Simulation summary

formula & symmetry & theory & mean atomic volume [Å3/atom] \\
\hline
monoclinic Cu16 Mg7 Pt1 S8 Se24 Si8 & Cm, no. 8 & r2SCANh & 20.9 \\